First-principles data

1. Ir3HfY2 (P4/mmm), platinum dopant on an iridium site (12-fold site), 1 in 27: r2SCAN+rVV10 energy of substitution -0.68 eV
2. Al4NiRu3 (I4/mmm), iron dopant on a nickel site, 1 in 4: r2SCAN (remark: doubtful) energy of substitution 1.07 eV